Simulation summary

(101) surface of α-cristobalite SiO2 with 4.9 Q³ silanols/nm², band of the O-H stretch of hydrogen-bonded OH bonded to Si (2 modes per cell) at the reacting site before the step Hf-O-H* + AlMe3 → Hf-O-AlMe2* + CH4 (earlier: HfCl4 binds at O-H and loses Cl as HCl, then H2O replaces the grafted group's Cl with OH, releasing HCl (three times)), 1.6 nm² cell | rev-vdW-DF2 (remark: not checked against measurements) | per-cell infrared absorption intensity for light polarized normal to the surface: 440 km/mol